| Crystal | Space group | Case | Theory | Remark | Result |
|---|---|---|---|---|---|
| lanthanum rhenium oxide (La<sub>3</sub>Re<sub>2</sub>O<sub>10</sub>) | C2/m, No. 12 | (001) biaxial strain, ε = -2.25% | LAK | - | maximum local spin moment 0.349 μB |
| zinc mercury selenide (Zn<sub>3</sub>HgSe<sub>4</sub>) | Pm, No. 6 | - | PET-OMat-S+D3(BJ) (machine-learned potential) | - | B<sub>0</sub> 58 GPa |
| L10 PdFe | P4/mmm, No. 123 | without spin polarization | DFT (PBEsol) | - | volume 12.3 A^3/atom |
| rubidium lanthanum manganese arsenide (RbLaMn<sub>4</sub>As<sub>4</sub>) | C2/m, No. 12 | +6.75% [010]/[001] shear strain | DFT (PBE) | - | nearest-neighbor distance averaged over all atoms 2.628 Å; shortest La–neighbor distance in the first coordination shell 3.165 Å; maximum distance from La to its first-shell neighbors 4.053 Å |
| In2PAs | P-4m2 | +0.75% biaxial strain in the (001) plane | GW (G₀W₀@PBE) | - | calculated band gap 0.55 eV |
| fcc chromium dihydride | - | - | DFT (PBEsol) | not the ground state | N(E) within ~0.2 eV of E<sub>F</sub> 0.653 states/eV per atom; Fermi velocity averaged over the Fermi surface 3.300 10⁵ m/s; maximum local spin moment 0.001 μB |
| In2Au2O3S3 | C2 | +2% biaxial strain in the (100) plane | SevenNet-0 (machine-learned potential) | - | energy difference ΔE with respect to the unstrained lattice 1.941 meV/atom; mean in-plane normal stress in the tension-positive convention 0.862 GPa |
| chromium niobium nitride (Cr<sub>3</sub>NbN<sub>4</sub>) | P4/mmm, No. 123 | - | DFT (PBE) | doubtful | maximum local spin moment 2.291 μB |